First-principles data

| Crystal | Symmetry | System | Theory | Remark | Result |
|---|---|---|---|---|---|
| wurtzite GaN | P6_3mc | Co replacing Ga (Co_Ga), q = +2, defect density 1×10²⁰ cm⁻³, without phonon-carrier scattering, orientational average | HSE06 (partly with r2SCAN force constants) + T-matrix and Boltzmann transport | the same calculation in r2SCAN missed its lab check on dopants that give free carriers; the change in the bonds probably reaches beyond the atoms calculated; from a small supercell, whose images affect the defect strongly | LTC at 300 K with the defect modelled solely by its mass difference ΔM 227 W/(m K) |
| cubic ZnSe | - | H replacing Se (H_Se), off-centre H configuration with q = +1, phonon–electron scattering omitted | HSE06 (partly with r2SCAN force constants) + T-matrix and Boltzmann transport | the same calculation in r2SCAN missed its lab check on dopants that give free carriers; the defect's scattering is probably a little low | kL (300 K, defect conc. 1e17 cm⁻³) 17.5 W/(m K); κph (T = 300 K, n_def = 1 × 10¹⁸ cm⁻³) 17.3 W/(m K); lattice thermal conductivity at 300 K for a defect concentration of 1 × 10¹⁹ cm⁻³ 15.6 W/(m K); lattice thermal conductivity at 300 K for a defect concentration of 1 × 10²⁰ cm⁻³ 9.43 W/(m K); lattice part of the thermal conductivity at 300 K with 1 × 10²¹ defects per cm³ 3.65 W/(m K) |
| ZnInGaO4 | R3m | Gd on In's site, ordered model, neutral, averaged over directions | r2SCAN + T-matrix and Boltzmann transport | this method missed its lab check; the real, disordered material conducts heat much less well | kL (300 K, defect conc. 1e17 cm⁻³) 24.0 W/(m K); κph (T = 300 K, n_def = 1 × 10¹⁸ cm⁻³) 23.9 W/(m K); lattice thermal conductivity at 300 K for a defect concentration of 1 × 10¹⁹ cm⁻³ 23.7 W/(m K); lattice thermal conductivity at 300 K for a defect concentration of 1 × 10²⁰ cm⁻³ 21.8 W/(m K); lattice part of the thermal conductivity at 300 K with 1 × 10²¹ defects per cm³ 15.8 W/(m K) |
| cubic BP | - | La replacing B (La_B), defect charge +1, spin moment 1 μB, off-site La configuration, n_def = 1×10²⁰ cm⁻³, scattering by free carriers excluded | HSE06 (partly with r2SCAN force constants) + T-matrix and Boltzmann transport | the same calculation in r2SCAN missed its lab check on dopants that give free carriers; leaves out scattering by the defect's spin or reorientation; rough, as its electronic state depends on the k-points | LTC at 300 K with the defect modelled solely by its mass difference ΔM 142 W/(m K); lattice thermal conductivity at 300 K with defect scattering from force-constant changes only 140 W/(m K) |
| α-Al2O3 | R-3c | S replacing O (S_O), orientationally averaged, +4 charge state, S displaced on relaxation into an interstitial–vacancy-like pair, without phonon–carrier scattering | PBEsol (partly with r2SCAN force constants) + T-matrix and Boltzmann transport | the same calculation in r2SCAN missed its lab check on dopants that give free carriers; the defect's scattering is probably a little low | kL (300 K, defect conc. 1e17 cm⁻³) 36.4 W/(m K); κph (T = 300 K, n_def = 1 × 10¹⁸ cm⁻³) 36.1 W/(m K); lattice thermal conductivity at 300 K for a defect concentration of 1 × 10¹⁹ cm⁻³ 33.7 W/(m K); lattice thermal conductivity at 300 K for a defect concentration of 1 × 10²⁰ cm⁻³ 22.5 W/(m K); lattice part of the thermal conductivity at 300 K with 1 × 10²¹ defects per cm³ 9.59 W/(m K) |
| 4H-SiC | P6_3mc | Ga replacing C (Ga_C), 4H phase, C h-site, charge state 0, spin moment 1 μB per defect, defect density 1e20 cm^-3, averaged over crystal directions | r2SCAN + T-matrix and Boltzmann transport | this method missed its lab check; leaves out scattering by the defect's spin or reorientation; rough, as its electronic state depends on the k-points | LTC at 300 K with a 20 nm boundary MFP 21.8 W/(m K); LTC at 300 K with a 100 nm boundary MFP 40.6 W/(m K); LTC at 300 K with a 1000 nm boundary MFP 62.7 W/(m K) |
| wurtzite ZnO | P6_3mc | Na in an interstitial position (Na_i), defect charge +1, concentration 1e20 cm⁻³, carrier-phonon scattering not included | PBEsol (partly with r2SCAN force constants) + T-matrix and Boltzmann transport | the same calculation in r2SCAN missed its lab check on dopants that give free carriers; the defect's scattering is probably a little low | in-plane (⊥ c) lattice thermal conductivity at 300 K 31.6 W/(m K); phonon thermal conductivity parallel to the c-axis at T = 300 K 35.2 W/(m K) |
| wurtzite AlN | P6_3mc | Pt replacing Al (Pt_Al), charge state +1, 2 unpaired electrons, free-carrier scattering neglected, directionally averaged | HSE06 (partly with r2SCAN force constants) + T-matrix and Boltzmann transport | the same calculation in r2SCAN missed its lab check on dopants that give free carriers; the defect's scattering is probably a little low; leaves out scattering by the defect's spin or reorientation | kL (300 K, defect conc. 1e17 cm⁻³) 336 W/(m K); κph (T = 300 K, n_def = 1 × 10¹⁸ cm⁻³) 315 W/(m K); lattice thermal conductivity at 300 K for a defect concentration of 1 × 10¹⁹ cm⁻³ 242 W/(m K); lattice thermal conductivity at 300 K for a defect concentration of 1 × 10²⁰ cm⁻³ 104 W/(m K); lattice part of the thermal conductivity at 300 K with 1 × 10²¹ defects per cm³ 23.9 W/(m K) |
| zinc blende AlP | F-43m | H in an interstitial position (H_i), defect charge -1, concentration 1e20 cm⁻³, carrier-phonon scattering not included | PBEsol (partly with r2SCAN force constants) + T-matrix and Boltzmann transport | the same calculation in r2SCAN missed its lab check on dopants that give free carriers; the defect's scattering is probably a little low; rough, as an atom is too loosely held to be harmonic | LTC at 300 K with a 20 nm boundary MFP 9.76 W/(m K); LTC at 300 K with a 100 nm boundary MFP 19.5 W/(m K); LTC at 300 K with a 1000 nm boundary MFP 30.4 W/(m K) |
| AlSb | F-43m | Ti on Al's site, charge -1, 2 unpaired electrons, no free-carrier scattering, 1e20 defects/cm³ | PBEsol (partly with r2SCAN force constants) + T-matrix and Boltzmann transport | the same calculation in r2SCAN missed its lab check on dopants that give free carriers; leaves out scattering by the defect's spin or reorientation | LTC at 300 K with the defect modelled solely by its mass difference ΔM 38.9 W/(m K) |
| bixbyite In2O3 | - | P replacing O (P_O), 1E20 defects/cm3 of charge +3, P shifted off its lattice site (interstitial-like, adjacent vacancy), phonon scattering by carriers not included | r2SCAN + T-matrix and Boltzmann transport | this method missed its lab check on dopants that give free carriers; the defect's scattering is probably a little low | LTC at 300 K with a 20 nm boundary MFP 2.73 W/(m K); LTC at 300 K with a 100 nm boundary MFP 3.74 W/(m K); LTC at 300 K with a 1000 nm boundary MFP 5.66 W/(m K) |
| zinc-blende InP | F-43m | Cr on In's site, neutral, 3 unpaired electrons, 1e20 defects/cm³ | HSE06 (partly with r2SCAN force constants) + T-matrix and Boltzmann transport | the same calculation in r2SCAN missed its lab check; leaves out scattering by the defect's spin or reorientation; rough, as its electronic state depends on the k-points; rough, as an atom is too loosely held to be harmonic | LTC at 300 K with the defect modelled solely by its mass difference ΔM 45.0 W/(m K); lattice thermal conductivity at 300 K with defect scattering from force-constant changes only 14.0 W/(m K) |
| beta-Ga2O3 | C2/m | Be replacing Ga (Be_Ga), tetrahedral Ga site, q = +1, free-carrier scattering neglected, defect concentration 1 × 10²⁰ cm⁻³, lattice parameters b < c < a | r2SCAN + T-matrix and Boltzmann transport | this method missed its lab check on dopants that give free carriers; the defect's scattering is probably a little low | lattice contribution to the thermal conductivity parallel to a at 300 K 10.9 W/(m K); κL along b at 300 K 17.0 W/(m K); lattice thermal conductivity κL along c* at 300 K 14.2 W/(m K) |
| w-InN | - | Hf replacing In (Hf_In), +1 charge state, excluding phonon scattering by free carriers, isotropic average | PBEsol (partly with r2SCAN force constants) + T-matrix and Boltzmann transport | the same calculation in r2SCAN missed its lab check on dopants that give free carriers; the defect's scattering is probably a little low; the host's gap nearly or wholly closes in this functional | kL (300 K, defect conc. 1e17 cm⁻³) 112 W/(m K); κph (T = 300 K, n_def = 1 × 10¹⁸ cm⁻³) 112 W/(m K); lattice thermal conductivity at 300 K for a defect concentration of 1 × 10¹⁹ cm⁻³ 109 W/(m K); lattice thermal conductivity at 300 K for a defect concentration of 1 × 10²⁰ cm⁻³ 88.7 W/(m K); lattice part of the thermal conductivity at 300 K with 1 × 10²¹ defects per cm³ 40.6 W/(m K) |
| zinc blende GaAs | - | Hf replacing Ga (Hf_Ga), neutral charge state, 1 unpaired electron, defect concentration 1 × 10²⁰ cm⁻³ | r2SCAN + T-matrix and Boltzmann transport | this method missed its lab check; leaves out scattering by the defect's spin or reorientation; the force constants are rough; sensitive to a small gap between the defect's levels | LTC at 300 K with the defect modelled solely by its mass difference ΔM 27.3 W/(m K); lattice thermal conductivity at 300 K with defect scattering from force-constant changes only 25.2 W/(m K) |
| ZnTe | F-43m | Si replacing Zn (Si_Zn), neutral charge state, relaxed off-site Si, interstitial-vacancy-like configuration | r2SCAN + T-matrix and Boltzmann transport | this method missed its lab check | kL (300 K, defect conc. 1e17 cm⁻³) 18.1 W/(m K); κph (T = 300 K, n_def = 1 × 10¹⁸ cm⁻³) 17.9 W/(m K); lattice thermal conductivity at 300 K for a defect concentration of 1 × 10¹⁹ cm⁻³ 16.4 W/(m K); lattice thermal conductivity at 300 K for a defect concentration of 1 × 10²⁰ cm⁻³ 10.1 W/(m K); lattice part of the thermal conductivity at 300 K with 1 × 10²¹ defects per cm³ 3.80 W/(m K) |
| rutile SnO2 | P42/mnm | As on O's site, charge +3, As relaxed off the site, like an interstitial beside a vacancy, no free-carrier scattering, 1e20 defects/cm³ | PBEsol (partly with r2SCAN force constants) + T-matrix and Boltzmann transport | the same calculation in r2SCAN missed its lab check on dopants that give free carriers; the defect's scattering is probably a little low | in-plane (⊥ c) lattice thermal conductivity at 300 K 15.0 W/(m K); phonon thermal conductivity parallel to the c-axis at T = 300 K 22.2 W/(m K) |
| rutile GeO2 | P42/mnm | interstitial Al, charge +3, no free-carrier scattering, averaged over directions | r2SCAN + T-matrix and Boltzmann transport | this method missed its lab check on dopants that give free carriers; the defect's scattering is probably a little low | kL (300 K, defect conc. 1e17 cm⁻³) 53.5 W/(m K); κph (T = 300 K, n_def = 1 × 10¹⁸ cm⁻³) 52.9 W/(m K); lattice thermal conductivity at 300 K for a defect concentration of 1 × 10¹⁹ cm⁻³ 48.3 W/(m K); lattice thermal conductivity at 300 K for a defect concentration of 1 × 10²⁰ cm⁻³ 31.2 W/(m K); lattice part of the thermal conductivity at 300 K with 1 × 10²¹ defects per cm³ 12.5 W/(m K) |
| cubic InAs | F-43m | Sn replacing As (Sn_As), charge state +1, 2 unpaired electrons, free-carrier scattering neglected | PBEsol (partly with r2SCAN force constants) + T-matrix and Boltzmann transport | the same calculation in r2SCAN missed its lab check on dopants that give free carriers; the defect's scattering is probably a little low; leaves out scattering by the defect's spin or reorientation; rough, as its electronic state depends on the k-points; the host's gap nearly or wholly closes in this functional | kL (300 K, defect conc. 1e17 cm⁻³) 20.8 W/(m K); κph (T = 300 K, n_def = 1 × 10¹⁸ cm⁻³) 20.4 W/(m K); lattice thermal conductivity at 300 K for a defect concentration of 1 × 10¹⁹ cm⁻³ 17.8 W/(m K); lattice thermal conductivity at 300 K for a defect concentration of 1 × 10²⁰ cm⁻³ 11.1 W/(m K); lattice part of the thermal conductivity at 300 K with 1 × 10²¹ defects per cm³ 5.13 W/(m K) |
| diamond (C) | - | Li in an interstitial position (Li_i), neutral charge state, 1 unpaired electron, defect concentration 1 × 10²⁰ cm⁻³ | PBEsol (partly with r2SCAN force constants) + T-matrix and Boltzmann transport | the same calculation in r2SCAN missed its lab check; leaves out scattering by the defect's spin or reorientation; from a small supercell, whose images affect the defect strongly | LTC at 300 K with a 20 nm boundary MFP 65.9 W/(m K); LTC at 300 K with a 100 nm boundary MFP 188 W/(m K); LTC at 300 K with a 1000 nm boundary MFP 443 W/(m K) |
| monoclinic HfO2 | P21/c | P on O's site, threefold O site, charge -1, P relaxed off the site, no free-carrier scattering, 1e20 defects/cm³, averaged over directions | r2SCAN + T-matrix and Boltzmann transport | this method missed its lab check on dopants that give free carriers; the defect's scattering is probably a little low; the host's anharmonic force constants fit less well than usual | lattice thermal conductivity at 300 K with defect scattering from force-constant changes only 10.1 W/(m K) |
| diamond cubic Si | - | substitutional Ni atom (Ni_Si), net charge: -1, unpaired electrons: 1, free-carrier scattering omitted | r2SCAN + T-matrix and Boltzmann transport | this method missed its lab check on dopants that give free carriers; leaves out scattering by the defect's spin or reorientation; rough, as its electronic state depends on the k-points; sensitive to a small gap between the defect's levels | kL (300 K, defect conc. 1e17 cm⁻³) 163 W/(m K); κph (T = 300 K, n_def = 1 × 10¹⁸ cm⁻³) 149 W/(m K); lattice thermal conductivity at 300 K for a defect concentration of 1 × 10¹⁹ cm⁻³ 107 W/(m K); lattice thermal conductivity at 300 K for a defect concentration of 1 × 10²⁰ cm⁻³ 44.7 W/(m K) |
| zinc-blende GeSi | F-43m | Rh on Si's site, ordered model, neutral, 1 unpaired electron | PBEsol (partly with r2SCAN force constants) + T-matrix and Boltzmann transport | the same calculation in r2SCAN missed its lab check; leaves out scattering by the defect's spin or reorientation; rough, as it's largely extrapolated to long waves; rough, as its electronic state depends on the k-points; the real, disordered material conducts heat much less well | lattice part of the thermal conductivity at 300 K with 1 × 10²¹ defects per cm³ 8.64 W/(m K) |